Calculated properties

formula, space group, theory, result
orthorhombic Ca2MnSb2, "Cmc2_1, no. 36", r2SCAN+rVV10, electron band mass 0.44 mₑ
triclinic Y3MgCo, "P-1, no. 2", r2SCAN, maximum ρλ over the transport axes 46.5 ×10⁻¹⁶ Ω m²
rhombohedral Pb2HgNpO6, "R3, no. 146", r2SCAN, Np–O nearest-neighbor distance 2.07 Å; Hg–O nearest-neighbor distance 2.30 Å; Pb–O nearest-neighbor distance 2.55 Å
hexagonal CeUCl6, "P-6, no. 174", r2SCAN+U, volume 26.5 Å^3/atom